iridium cobalt germanide (Ir₂CoGe) [I4/mcm, #140] by r²SCAN → density 15.67 g/cm³, cohesive energy 5.78 eV/atom, states at Fermi level 0.36 per eV per atom
sodium platinum oxide (Na₂PtO₃) [C2/m, #12] by r2SCAN+rVV10 → density 7.25 g/cm³, energy above competing phases 7 meV/atom, cohesive energy 4.18 eV/atom
Sr2GaSi3 [P6/mmm] by r²SCAN → net moment 0.0 μB/atom
intermetallic SrZnBi₂ [I4/mmm, #139] by r2SCAN+rVV10 → bulk modulus 40 GPa
barium vanadium oxide (Ba₂VO₄) [I4/mmm, #139] by r2SCAN+U → net moment 0.0 μB/atom
CaSc2O4 [Cmcm] by GGA-PBE → energy of formation -3.4 eV/atom
barium copper oxide (BaCuO₂) [Cmcm, #63] by GGA-PBEsol → width W of the frontier d bands 0.93 eV, strongest hopping in the frontier d bands 0.083 eV, spread of the frontier d orbitals' levels 0.00 eV
potassium cadmium arsenide (KCdAs) [P4/nmm, #129] by r²SCAN → density 4.54 g/cm³, energy above competing phases -102 meV/atom, cohesive energy 2.16 eV/atom
V₂CrSbO₈ [C2/m, #12] by r2SCAN+U → density 5.42 g/cm³, energy above competing phases 11 meV/atom
cubic KBH₄ [F4̄3m, #216] by DD-r2SCANH → calculated band gap 9.8 eV
rubidium cobalt iron oxide (Rb₃CoFe₃O₈) [P1, #1] by r2SCAN+U → density 3.83 g/cm³
magnesium iridium oxide (Mg₃IrO₆) [R3̄, #148] by r²SCAN → energy of formation -2.1 eV/atom
BN [Fmm2, #42] by vdW-DF-cx → calculated band gap 3.3 eV; vs expt.: BN (phase not stated): band gap = 6.4 eV (300 K, indirect)
Lu₂O₅H₄ [P2₁, #4] by r2SCAN+D4 → energy of formation -2.4 eV/atom
AgFe5O8 [F-43m] by r2SCAN+U → volume 11 Å³/atom
Au₃Cs₃SbAs [R3m, #160] by HSE → calculated least direct gap 1.83 eV